Simulation summary

crystal, space group, functional, formation energy [eV per atom], lab value
HfO2, Pa-3, PBEsol, -3.41, HfO2 (phase not stated): formation enthalpy -1136 kJ/mol